Calculated properties

Calculations on GaTeCl in Pnnm with an independent-particle absorption spectrum (r2SCAN+rVV10, shifted to HSE06's gap) yield a birefringence at 589 nm of 0.381, a refractive index at 589 nm of 2.60 and a computed height of the onset of absorption above the band gap of 0.15 eV. With DFT (r2SCAN), we obtain for K2BeZnAs2 in Pmmn an electronic permittivity of 6.83.